CaAg$_{3}$Al$_{2}$ in No. 65
functional: DFT-r2SCAN
wavelength of the dip in reflectivity: 460 nm
dip reflectance: 49 %

Pd$_{5}$Pt$_{6}$Al in No. 65
functional: DFT-r2SCAN
principal EFG component V$_{zz}$ at the Al site: 0.35 ×10²¹ V/m²
(V$_{xx}$ − V$_{yy}$)/V$_{zz}$ at the Al site: 0.94
Al NQCC (absolute value): 1.25 MHz
highest nuclear quadrupole resonance frequency of aluminum: 0.334 MHz